DFT results

| Compound | Space group | System | Method | Mean atomic volume [Å3/atom] |
|---|---|---|---|---|
| Mg3Cd3Zn2O8 | Pmm2 | -1.5% biaxial strain in the (001) plane | DFT-r2SCAN | 11 |
| Ru<sub>5</sub>Nb<sub>2</sub>Ti<sub>3</sub> | P2/m, no. 10 | - | DFT-r2SCAN | 15 |
| SnSiGe<sub>2</sub> | R-3m, no. 166 | +0.75% (0001) biaxial strain | MACE-MPA-0 (machine-learned potential) | 25 |
| GaIn<sub>4</sub>P<sub>5</sub> | Cm, no. 8 | +3% (010) biaxial strain | PET-OMat-S+D3(BJ) (machine-learned potential) | 25 |
| PbMgGe<sub>2</sub>N<sub>4</sub> | Cm, no. 8 | - | DFT-PBE | 14 |
| NiCo<sub>3</sub>Fe<sub>4</sub> | Im-3m, no. 229 | - | DFT-PBE | 11 |
| TbNiSn<sub>3</sub> | Pm-3m, #221 | - | DFT-PBE | 23 |
| As<sub>3</sub>Se<sub>2</sub>S | P-3m1, no. 164 | - | PBE+D3(BJ) | 20 |
| VGaRb<sub>4</sub>F<sub>12</sub> | P-3m1, no. 164 | uniaxial strain ε = -3% along [0001] | PET-MAD-S 1.6 (machine-learned potential) | 16 |
| NiMo<sub>3</sub>Ti<sub>2</sub> | P3m1, no. 156 | at 10 GPa | DFT-PBEsol | 14 |
| VCrO<sub>3</sub> | R3c, no. 161 | +1% (0001) biaxial strain | PET-OMat-S (machine-learned potential) | 11 |
| CdY<sub>2</sub>Se<sub>4</sub> | P3m1, no. 156 | at 1.5 GPa | DFT (LDA) | 31 |
| AlB2Sb3 | Cmcm | - | DFT (LDA) | 20 |
| TaFe2 | P63/mmc | - | DFT-PBE | 13 |
| Al<sub>2</sub>PAs | R3m, no. 160 | uniaxial strain ε = +1.5% along [0001] | PET-MAD-S 1.6+D3(BJ) (machine-learned potential) | 22 |
| MoVNb<sub>2</sub>Ta<sub>2</sub>N<sub>6</sub> | P-6, no. 174 | - | DFT-r2SCAN | 11 |